Crystal; Symmetry; System; Method; Remark; Result
gas-phase dissociative electron attachment e⁻ + Cu(acac)(C2Me2) → Cu(C2Me2) + acac⁻; -; C2Me2: 2-butyne, acac: acetylacetonato; PBE0-D3(BJ)//ωB97X-D3(BJ); not checked against measurements; 0 K thermochemical threshold energy 1.80 eV
β-Ga2O3 (C2/m) with P on 8.33% of the Ga sites (3.2×10²¹ cm⁻³); -; periodic array of neutral dopants, site beside 4 O, at the undoped r2SCAN lattice, site symmetry m, no spin-orbit coupling; TASK on r²SCAN geometries; "not checked against measurements; another form is close in energy, and other methods may prefer it"; "change in VBM energy due to doping, with the host atom cores as reference -0.067 eV; unfolded weight at the valence band edge E_v 76 %; percentage contribution of phosphorus to the valence band maximum (VBM) 0.2 %; CBM energy of the doped crystal relative to the pristine CBM, after alignment at the host cores 0.445 eV; unfolded spectral weight of the conduction band minimum 77 %; P contribution to the conduction band minimum 5.9 %"
the reaction Rh(CH2CHCH2)* → Rh* + CH2CHCH2* on Si-terminated MnP-type RhSi(011) (axes b < a < c) precovered with 15.2 Si per nm²; -; 1.58 nm² cell; r²SCAN+rVV10//rev-vdW-DF2; "the same calculation in rev-vdW-DF2 missed its lab check on clean surfaces' barriers; the saddle has no imaginary mode on a rigid slab; the surface itself rearranges; the clean surface's value is doubtful"; ΔE_TS relative to the clean surface (gas-phase reference for both) -1.17 eV
hydroxylated (0001) surface of α-Al₂O₃ with OH coverages of 5.1 nm⁻² (terminal) and 5.1 nm⁻² (bridging); -; "surface Al atom (bonded to 4 O, and to N of the adsorbate; 1.6 Å below the adsorbate-free surface's top heavy atom) beside intact adsorbed aniline, adsorbed at a surface density of 0.73 × 10¹⁴ per cm²"; PBEsol ΔSCF on r²SCAN+rVV10 geometries; "at best metastable, as a reacted form is lower; a bond of the surface opens"; Al 2p3/2 chemical shift referenced to the substrate's own Al 2p3/2 line 0.56 eV
zinc-blende GaAs; F-43m; B on Ga's site next to interstitial H, charge -1, C3v symmetry; RPBE at r²SCAN's lattice; -; bond length r(B–H) at the defect centre (64-site cell, one-point Brillouin-zone sampling) 1.214 Å
bare Al(111) slab; -; "C atom (bonded to 3 H and Al; one of 2 alike) of intact adsorbed AlMe2(OiPr), adsorbed at a surface density of 0.91 × 10¹⁴ per cm²"; RPBE ΔSCF on r²SCAN+rVV10 geometries; not checked against measurements; C 1s core-level shift vs. C bonded to 3 H and Al in gaseous AlMe2(OiPr) (adsorbate-free surface work function added) -2.05 eV
bare monoclinic ZrO2(-111); -; F atom (bonded to C, and to Zr of the surface) of intact adsorbed CF4, coverage 0.75 per nm²; r²SCAN ΔSCF on r²SCAN+rVV10 geometries; its lab check passed, but had no case like this; F 1s core ionization energy (relative to the vacuum level of the surface with no adsorbate, calibrated using one experimental peak) 694.79 eV
Si₃N₄ on the polar planes of Al₀.₂₅Ga₀.₇₅N; -; "N atom (bonded to 1 Al at 1.89 Å and 3 Ga at 1.93 to 1.98 Å; 3.9 Å from the defect's centre; 1.4 Å into the Al0.25Ga0.75N from the interface at the metal face (0001) of Al0.25Ga0.75N) at interstitial H (charge -1; 2.6 Å into the Al0.25Ga0.75N from the interface at the metal face (0001) of Al0.25Ga0.75N) in a stack"; r²SCAN ΔSCF on HSE06 geometries; "atoms' shifts narrowly missed their lab check; one small model of the interface"; ΔE_B(N 1s) with respect to the mean E_B inside the Al₀.₂₅Ga₀.₇₅N without the defect -0.49 eV
bixbyite In₂O₃; -; silicon replacing indium adjacent to zinc replacing indium (Si_In–Zn_In), charge 0, C1 symmetry, local vibrational mode: the 3rd highest of 4 found about its light atoms; PBEsol at r²SCAN's lattice; "its lab check passed, but had no case like this; the structure may be metastable in r2SCAN"; harm. freq. 703 cm-1
amorphous oxide of In and Ga in the atomic ratio 2:1; -; "O atom (bonded to 2 In and 1 Ga; 3.31 Å from the defect) at interstitial H (charge -1; as a hydroxyl; nearest metals In at 2.5 Å, In at 2.6 Å, In at 2.7 Å, Ga at 2.8 Å and Ga at 3.1 Å)"; LAK on r²SCAN geometries; "such values missed their lab check; a learned potential made the glass; metals trap two of the electrons, and in HSE06 such forms are almost never as stable as charge +1; includes a lasting rearrangement of the glass"; nuclear quadrupole coupling constant C_Q of ¹⁷O 5.21 MHz
amorphous HfO2 with 6.7 OH per nm²; -; Si atom (bonded to 2 H and 2 N) of intact adsorbed SiH2(NMe2)2, coverage 0.84 per nm²; PBEsol ΔSCF on r²SCAN+rVV10 geometries; "not checked against measurements; one small patch, and a learned potential made the glass"; core-level Si 2p3/2 binding-energy shift (relative to Si bonded to 2 H and 2 N in gaseous SiH2(NMe2)2) -0.53 eV
clean InP(110); -; reaction InMe3 → InMe2* + Me* (dissociative adsorption), 1.47 nm² surface cell; r²SCAN+rVV10; not checked against measurements; "ΔE_ads before reaction (negative if bound) -1.42 eV; reaction energy relative to the separated reactants -1.53 eV; reaction energy at the most stable site found, from separated reactants to product -1.72 eV"
silicon-doped AlSb (F-43m) with a dopant concentration of 5.4×10²⁰ atoms/cm³ (3.12% of the aluminum replaced); -; neutral dopants in a periodic supercell, lattice constants fixed at the undoped r2SCAN+rVV10 values, without SOC; HSE06 on r²SCAN geometries; not checked against measurements; "M_tot per dopant 0.99 Bohr magnetons; on-site magnetic moment of silicon 0.12 Bohr magnetons; magnetic moment on the neighbours of Si 0.24 Bohr magnetons"
the reaction ZrCp2Cl2* + SiH3* → ZrCp2Cl* + SiH3Cl* on Si-terminated ZrSi2(021) (axes c < a < b); -; -; rev-vdW-DF2; "this method missed its lab check; the barrier may be far too high, as the path may not begin at the reactant's lowest pose"; activation barrier from reactants adsorbed at infinite separation 1.56 eV
water-induced Si–O bond rupture facilitated by aqueous H₃PO₄ in the organosilicate low-k model compound Si(CH₃)₂(OH)-OH; -; direct mechanism with no adduct intermediate, 3 additional explicit waters, etchant concentration 1 mol/L; r²SCAN-D4/SMD//B3LYP-D4; this method missed its lab check; "free energy of the pre-reaction complex with respect to the isolated reactants at 25 °C 0.3 kJ mol⁻¹; Gibbs free energy of the TS relative to separated reactants, Si-O formation with Si-O cleavage and H transfer, at 25 °C 83.6 kJ mol⁻¹; Gibbs free energy of the product complex relative to the separated reactants at 25 °C 8.1 kJ mol⁻¹"
hydrolytic Ge–H scission in GeH₃-H by H₃O⁺ under acidic aqueous conditions; -; direct mechanism with no adduct intermediate, 3 additional explicit waters, etchant concentration 1 mol/L; B3LYP-D4/C-PCM; "this method missed its lab check; ωB97M-V's barriers for Ge and SiGe are far above those from measured etch rates"; Gibbs free energy rise ΔG (25 °C, between the two barrier-defining points of ωB97M-V) 144.0 kJ mol⁻¹
rutile TiO₂; -; ruthenium replacing titanium (Ru_Ti), charge +2, spin 1, about C2 symmetry, nucleus: O with 1 Ru at 1.93 Å and 2 Ti at 1.98 to 2.03 Å, 1.93 Å from the atom with the most spin, mean of 2 alike; hybrid DFT (HSE06); -; "¹⁷O A-tensor eigenvalue of smallest magnitude -4.76 MHz; intermediate-magnitude principal value of the ¹⁷O hyperfine tensor 7.79 MHz; largest-magnitude principal value of the ¹⁷O hyperfine tensor -20.3 MHz; A_iso^core(¹⁷O) 10.1 MHz"
Y/V co-doped tetragonal Hf₀.₅Zr₀.₅O₂ (P42/nmc) with 9.38% Y and 9.38% V on the cation sites; -; fully relaxed Hf₁₃Zr₁₃Y₃V₃O₆₄ supercell, one special quasi-random structure; DFT-PBEsol; "the same calculation in r2SCAN+rVV10 missed its lab check; the polar phase is strongly distorted"; energy referenced to the polar Pca21 structure -25.2 meV per formula unit
(111)-oriented SrZrO₃/BaZrO₃ perovskite superlattice; -; (m, n) = (2, 2) cation layers, stress σ = 0, space group P-1; DD-PBE0 on r²SCAN+rVV10 geometries; not checked against measurements; computed VBM–CBM gap 5.37 eV
4H-SiC; -; gallium replacing silicon adjacent to oxygen replacing carbon (Ga_Si–O_C), 4H polytype, charge 0, spin 1/2, on the hexagonal site of Si and the quasi-cubic site of C, about C1 symmetry, nucleus: Si with 4 C at 1.88 to 1.90 Å, 2.88 Å from the atom with the most spin; r²SCAN on HSE06 geometries; the isotropic part lacks core polarization; "A_iso(²⁹Si) -54.2 MHz; anisotropic ²⁹Si hyperfine constant b (A∥ = a + 2b) -2.21 MHz"
rutile GeO₂; P4₂/mnm, No. 136; diffusion of interstitial chromium, path: the lowest for long-range travel along one line, charge +3; hybrid DFT (HSE06); "a rival form or path lies close; not checked against measurements"; pressure derivative of the migration barrier, dE_m/dP 0.3 Å3
h-BN; -; magnesium replacing boron (Mg_B), at the measured lattice, charge 0, spin 1/2, about C1 symmetry, nucleus: B with 3 N at 1.42 to 1.45 Å, 1.42 Å from the atom with the most spin; r²SCAN on HSE06 geometries; in a test radical the isotropic part was over 25% off the all-electron value; "a_iso(¹¹B) -17.1 MHz; axial part b of the boron-11 hyperfine tensor (where A∥ = a + 2b) 3.99 MHz"
Tm-doped antipolar orthorhombic Pbca ZrO₂ with 12.5% Tm on the cation sites and 3.12% charge-compensating O vacancies on the O sites; -; fully relaxed Zr₂₈Tm₄O₆₂ supercell, one special quasi-random structure; r²SCAN+rVV10; not checked against measurements; energy referenced to the polar Pca21 structure -10.4 meV per formula unit
inward C diffusion at Ti(0001); -; carbon coverage 1.9 nm⁻², from the most favorable site on the surface to the most favorable one at most 2.15 Å beneath it; rev-vdW-DF2; "this method missed its lab check; magnetic, but relaxed without spin"; "overall electronic energy barrier (w/o ZPVE) 0.14 eV; zero-point energy correction to the barrier -0.02 eV; kinetic prefactor (300 °C) 6.9e+12 s⁻¹"